DFT results

Crystal; System; Functional; Remark; Result
the reaction MoO2Cl2* → MoOCl2* + O* on Mo(110) precovered with 7.1 NH per nm²; 1.12 nm² cell; harmonic transition-state theory on r²SCAN+rVV10//rev-vdW-DF2; "the same calculation in rev-vdW-DF2 missed its lab check on clean surfaces' barriers; the layer rearranges into a higher form than its reference, and a lower one may exist; an adsorbed state may be short-lived; it may split as it lands; the layer has a lower arrangement that the search missed; the search may have missed a lower arrangement of the layer; may be too fast, as any rise to the separated fragments isn't counted"; "log10 of the forward rate constant in s⁻¹ (200 °C) 7.9; log10 of the forward rate constant in s⁻¹ (300 °C) 8.7; log10 of the forward rate constant in s⁻¹ (400 °C) 9.3"
decomposition of surface-bound CH₃O to surface-bound HCHO and hydrogen adatom on Ru(0001); -; harmonic transition-state theory on RPBE//rev-vdW-DF2; -; "log10 of the forward rate constant in s⁻¹ (200 °C) 5.6; log10 of the forward rate constant in s⁻¹ (300 °C) 6.9; log10 of the forward rate constant in s⁻¹ (400 °C) 7.8; log10 of the backward rate constant in s⁻¹ (300 °C, per site at unit coverages) 7.4"